First-principles data

NV⁻ in diamond with cap Si+Si+Si at (−0.1, −0.1, 0)% strain
functional: VASP (PBE)
ZFS parameter D: 2570 MHz
rhombic zero-field splitting: 1.43 MHz
isotropic ¹³C hyperfine coupling constant A$_{iso}$ at C1: 82.2 MHz
anisotropic HFCC b of ¹³C at C1: 26.4 MHz

NV defect in the −1 charge state in zinc-blende SiC with one tin atom each in the side and back positions at a strain of (+2%, +2%, 0%)
functional: PBE spin-spin tensor
ZFS parameter D: 1528 MHz
rhombic zero-field splitting: 99.1 MHz

VV⁰ in 3C-SiC with side Ge and back Ge+Sn at (+2, +2, −2)% strain
functional: our DFT code (PBE, 216 sites)
ZFS parameter D: 780.7 MHz
isotropic ¹³C hyperfine coupling constant A$_{iso}$ at C1: 70.2 MHz
anisotropic HFCC b of ¹³C at C1: 21.7 MHz